[transition-state theory on rev-vdW-DF2//r²SCAN+rVV10] clean Mo(110) surface, MoCl5 adsorbed on a full inhibitor layer of FC6H4NH2 (bound by FC6H4NH2 → C6H5NF* + ½ H2; 2.6 per nm²), less one molecule per cell,, 1.54 nm² supercell (remark: not checked against measurements; its electronic state is in doubt; with estimated vibrations): Arrhenius activation energy of molecular desorption (400 °C) = 4.62 eV, log10 of the rate constant of molecular desorption in s⁻¹ (250 °C) = -26.4, log10 of the rate constant of molecular desorption in s⁻¹ (400 °C) = -16.5, log10 of the rate constant of molecular desorption in s⁻¹ (550 °C) = -10.2